Computed values

adsorbate-free Ru(0001), band of the skeletal bend at O bonded to Al, C and Ru (mixed with the skeletal bend at Al bonded to C, O and three Ru; rock of CH3 bonded to C; the lower in wavenumber of 2 such; one mode per cell) at the reacting site after the step AlMe2(OiPr) → AlMe(OiPr)* + Me*, cell area 1.0 nm² / r2SCAN+rVV10 (remark: not checked against measurements; the product may have lower forms) / IIR per cell (E ⊥ surface): 2.0 km/mol